Calculated properties

1. Sc5AlN6 (Cmmm), (010) surface, 13.2 Å film: r²SCAN electron affinity 2.90 eV
2. CuC4N2H4Cl2, V_Cl^{0} center in a sheet, 26-atom cell: TASK (remark: doubtful) electron affinity 3.61 eV
3. Cu2HgGeS3Se (Cm), (010) surface, 11.7 Å film: HSE06 electron affinity 4.62 eV
4. MgGeN2 (I-42d, No. 122), (110) slab, 8.3 Å film: PBEsol electron affinity 3.61 eV
5. HfRb2F6 (P-3m1, No. 164), (11-20) slab, 12.2 Å film: N12-SX electron affinity 1.66 eV
6. CuScSe2 (P3m1, No. 156), (11-20) slab, 11.7 Å film: HSE06 electron affinity 3.52 eV
7. TaInO3 (C2/m, No. 12), (110) slab, 12.5 Å film: HISS electron affinity 3.59 eV
8. Al4GaPSb4 (Imm2, No. 44), (100) slab, 6.4 Å film: HISS electron affinity 4.79 eV
9. CsCNSe (Pnma, No. 62), (010) slab, 6.3 Å film: r²SCAN electron affinity 1.07 eV
10. SnCu2Cl6, sheet: HSE06 electron affinity 4.80 eV
11. M-NbGdO4, (010) slab, 11.0 Å film: HSE06 electron affinity 3.10 eV
12. HfAg2Cl6 (P-31m, No. 162), sheet, 3 layers: mTASK (remark: doubtful: the cell may not be fully relaxed) electron affinity 3.27 eV
13. SnGe5 (P21/m, No. 11), (001) slab, 10.1 Å film, hydrogen-capped: HISS (remark: doubtful: this k-mesh is coarse for a metal) electron affinity 4.02 eV
14. VTiO4 (P21/m, No. 11), (001) slab, 17.9 Å film: PBEsol electron affinity 4.33 eV
15. Zn2BeSeTe2 (P3m1, No. 156), (11-20) slab, 8.2 Å film: BEEF-vdW electron affinity 3.72 eV
16. Ag2MgGeSe4 (I-4, No. 82), (100) slab, 14.8 Å film: PBEsol electron affinity 5.09 eV
17. InAl4PAs4 (Cm), (010) surface, 8.1 Å film: rMS-RPBEl electron affinity 3.96 eV
18. Ta2CuO6 (P-1, No. 2), (001) slab, 11.9 Å film: rMS-RPBEl (remark: not the ground state) electron affinity 3.72 eV
19. BaVAsO6 (P312), (11-20) surface, 7.5 Å film: r²SCAN electron affinity 5.36 eV
20. NiAgO2 (C2/m, No. 12), (100) slab, 15.6 Å film: HSE06 (remark: doubtful: this k-mesh is coarse for a metal) electron affinity 5.03 eV
21. RhPCl2 (P3m1, No. 156), sheet, 2 layers: HSE06+D3 (remark: doubtful) electron affinity 5.38 eV
22. InSbSe3, sheet: r²SCAN (remark: doubtful) electron affinity 4.50 eV
23. InCdTlBr6 (P312, No. 149), (11-20) slab, 3.5 Å film: SG4 electron affinity 3.38 eV
24. Ba2HgAsSb (P21/m), (010) surface, 4.7 Å film: PBEsol electron affinity 2.63 eV